## Co<sub>35</sub>W<sub>65</sub> in the amorphous state, melt-and-quench model, FM starting guess for the moments
DFT-PBEsol results
remark: not fully relaxed; a learned potential made the glass
density of states at the Fermi level: 0.98 states/(eV atom)

## MoSi<sub>2</sub> (molybdenum disilicide) (space group I4/mmm, No. 139), isolated 1.19 nm thick (101) slab, 12-atomic-layer slab, Si-terminated on both sides, unrelaxed spacing of 0.99 Å to the subsurface Mo layer, ordered O adlayer of 7.4 atoms/nm² on the top surface
RPBE on rescaled r2SCAN geometries results
Fermi-level DOS normalized per conductor atom: 0.672 states/(eV atom)

## Ta (tantalum) (space group Im-3m, No. 229), random distribution of Nb on the Ta sublattice, c = 6.0/100 per lattice site
DFT-PBEsol results
density of states at the Fermi level: 1.2 states/(eV atom)

## Rh (space group Fm-3m), randomly placed Ta atoms on Rh sites, 12.0 per 100 lattice sites
r2SCAN on PBEsol geometries results
density of states at the Fermi level: 1.0 states/(eV atom)

## TaN (space group Fm-3m), free-standing 0.64 nm thick (111) film, 5 atomic layers, both faces Ta-terminated
DFT (r2SCAN) results
density of states at the Fermi level: 0.383 states/(eV atom)

## AlPt (space group P2<sub>1</sub>3, No. 198), isolated 0.73 nm thick (100) slab, 6-atomic-layer slab, both surfaces Al/Pt-terminated and cut 0.92 Å above the next Al/Pt layer, ordered O adlayer on the top surface at 4.2 atoms/nm²
RPBE on rescaled r2SCAN geometries results
Fermi-level DOS normalized per conductor atom: 0.386 states/(eV atom)

## W<sub>2</sub>N (ditungsten nitride) (space group I4<sub>1</sub>/amd, No. 141), unsupported nanowire of diameter 0.78 nm with its axis along [110], made, 24-atom W<sub>16</sub>N<sub>8</sub> repeat unit
RPBE on rescaled r2SCAN geometries results
remark: partly reconstructed from the ideal cut; functionals differ widely on its moments; its moments gain little, and may vanish with more k-points
density of states at the Fermi level: 0.428 states/(eV atom)

## Nb<sub>3</sub>Al (triniobium aluminide) (space group Pm-3n, No. 223), unsupported nanowire of diameter 1.02 nm with its axis along [100], made, 24-atom Al<sub>6</sub>Nb<sub>18</sub> repeat unit
DFT (r2SCAN) results
remark: magnetic here, unlike the bulk, perhaps spuriously
density of states at the Fermi level: 0.706 states/(eV atom)

## AlOs (space group Pm-3m, No. 221), isolated 1.06 nm thick (110) slab, 5-atomic-layer-thick film
PBEsol + non-self-consistent spin-orbit coupling on rescaled r2SCAN geometries results
density of states at the Fermi level: 0.790 states/(eV atom)

## Al<sub>3</sub>Ti (titanium trialuminide) (space group I4/mmm, No. 139), random distribution of Ti on the Al sublattice, D022 (TiAl3-type), site fraction 3.1 per 100, equivalent to 4% of Al sites, ferromagnetic initial spin configuration
LDA on PBEsol geometries results
remark: relaxed without spin
density of states at the Fermi level: 0.51 states/(eV atom)

## Co<sub>65</sub>Mo<sub>35</sub> in the amorphous state, melt-and-quench model, FM starting guess for the moments
DFT-PBEsol results
remark: a learned potential made the glass
density of states at the Fermi level: 1.2 states/(eV atom)

## Re (rhenium) (space group P6<sub>3</sub>/mmc, No. 194), isolated 1.78 nm thick (0001) slab, 8-atomic-layer-thick film
PBEsol + non-self-consistent spin-orbit coupling on rescaled r2SCAN geometries results
density of states at the Fermi level: 0.600 states/(eV atom)

## Al (aluminum) (space group Fm-3m, No. 225), random distribution of Rh on the Al sublattice, c = 2.9/100 per lattice site
LDA on PBEsol geometries results
density of states at the Fermi level: 0.39 states/(eV atom)

## Ti<sub>36</sub>Si<sub>54</sub>N<sub>10</sub> in the amorphous state, generated by melt quenching
DFT-PBEsol results
remark: a learned potential made the glass
density of states at the Fermi level: 0.51 states/(eV atom)

## Ti (titanium) (space group P6<sub>3</sub>/mmc, No. 194), isolated 1.11 nm thick (10-11) slab, 10 atomic layers, Ti termination top and bottom, bulk-truncated d<sub>12</sub> = 0.37 Å
DFT (r2SCAN) results
remark: magnetic here, unlike the bulk, perhaps spuriously; functionals differ widely on its moments
density of states at the Fermi level: 0.676 states/(eV atom)

## CoSi (cobalt monosilicide) (space group P2<sub>1</sub>3, No. 198), random distribution of Co on the Si sublattice, 6% of Si sites or 3.1 defects per 100 total sites, initial magnetic moments parallel
r2SCAN on PBEsol geometries results
remark: this functional tends to overestimate metals' moments
density of states at the Fermi level: 0.35 states/(eV atom)

## Mo (molybdenum) (space group Im-3m, No. 229), isolated 2.9 nm thick (110) slab, 13 layers of atoms, upper face decorated with ordered fluorine adatoms at an areal density of 7.1 nm⁻²
PBEsol on rescaled r2SCAN geometries results
Fermi-level DOS normalized per conductor atom: 0.645 states/(eV atom)

## CuAl<sub>2</sub> (copper dialuminide) (space group I4/mcm, No. 140), random distribution of Ar on the Al sublattice, Al-site fraction 4%, overall site fraction 2.9/100
r2SCAN on PBEsol geometries results
remark: many defects may have changed form on relaxing
density of states at the Fermi level: 0.31 states/(eV atom)

## Al<sub>3</sub>Zr (zirconium trialuminide) (space group Pm-3m, No. 221), site-exchange disorder, degree of long-range order η = 0.00, 1 for perfect order, 0 for a random alloy
r2SCAN on PBEsol geometries results
remark: the lattice partly rebuilt itself on relaxing; a cell changed shape, which a film might not allow
density of states at the Fermi level: 0.44 states/(eV atom)
total energy per atom referenced to the perfect lattice: 0.261 eV atom⁻¹

## W (tungsten) (space group Im-3m, No. 229), random distribution of I on the W sublattice, c = 6.0/100 per lattice site
r2SCAN on PBEsol geometries results
density of states at the Fermi level: 0.45 states/(eV atom)

## Ta<sub>2</sub>Si (ditantalum silicide) (space group I4/mcm, No. 140), isolated 0.78 nm thick (101) slab, 12 atomic layers thick, Ta surface and Si subsurface layers on each side, 0.34 Å apart before relaxation
DFT (r2SCAN) results
density of states at the Fermi level: 0.753 states/(eV atom)

## AlSc (space group Pm-3m, No. 221), isolated 0.84 nm thick (100) slab, 5 atomic layers, symmetric Al termination
PBEsol on rescaled r2SCAN geometries results
density of states at the Fermi level: 0.495 states/(eV atom)

## IrAl (space group Pm-3m), randomly placed Cl atoms on Ir sites, 6.1 per 100 lattice sites, or 12% of the Ir sites
LDA on PBEsol geometries results
remark: many defects may have changed form on relaxing; not fully relaxed
density of states at the Fermi level: 0.20 states/(eV atom)

## Ta<sub>2</sub>N (ditantalum nitride) (space group P-3m1, No. 164), isolated 0.7 nm thick (01-11) slab, 9 atomic layers thick, Ta surface and N subsurface layers on each side, 0.18 Å apart before relaxation
RPBE on rescaled r2SCAN geometries results
density of states at the Fermi level: 0.510 states/(eV atom)

## NiSi (nickel monosilicide) (space group Pnma, No. 62), random distribution of W on the Ni sublattice, Ni-site fraction 6%, overall site fraction 3.1/100
DFT-PBEsol results
density of states at the Fermi level: 0.30 states/(eV atom)

## Al<sub>3</sub>Sc (scandium trialuminide) (space group Pm-3m, No. 221), random distribution of Ni on the Al sublattice, Al-site fraction 16%, overall site fraction 12.0/100
LDA on PBEsol geometries results
density of states at the Fermi level: 0.47 states/(eV atom)

## Ti<sub>45</sub>Si<sub>30</sub>O<sub>25</sub> in the amorphous state, generated by melt quenching
DFT-PBEsol results
remark: a learned potential made the glass
density of states at the Fermi level: 0.58 states/(eV atom)

## Ti<sub>30</sub>Si<sub>45</sub>N<sub>25</sub> in the amorphous state, generated by melt quenching
DFT-PBEsol results
remark: a learned potential made the glass
density of states at the Fermi level: 0.45 states/(eV atom)

## ZrN (zirconium nitride) (space group Fm-3m, No. 225), random distribution of W on the Zr sublattice, Zr-site fraction 6%, overall site fraction 2.9/100
r2SCAN on PBEsol geometries results
density of states at the Fermi level: 0.31 states/(eV atom)

## Mo<sub>3</sub>Si (trimolybdenum silicide) (space group Pm-3n, No. 223), O atoms dispersed at random in the lattice interstices, c = 12.0/100 per lattice site
LDA on PBEsol geometries results
remark: the interstitials may not be on their most stable site
density of states at the Fermi level: 0.53 states/(eV atom)

## PdSi (space group Pnma), free-standing 0.43 nm diameter [001] nanowire, 6 atoms per repeat, as Pd3Si3
PBEsol on rescaled r2SCAN geometries results
remark: partly reconstructed from the ideal cut
smeared DOS at E<sub>F</sub> (Fermi level inside the gap): 0.000 states/(eV atom)

## Ta<sub>36</sub>Si<sub>24</sub>C<sub>40</sub> in the amorphous state, generated by melt quenching
DFT-PBEsol results
remark: some light atoms bonded to each other; a learned potential made the glass
density of states at the Fermi level: 0.32 states/(eV atom)